First-principles data

compound; space group; functional; cohesive energy including spin-orbit coupling [eV/atom]
CaIr2O6; P-31m, #162; r²SCAN; 4.97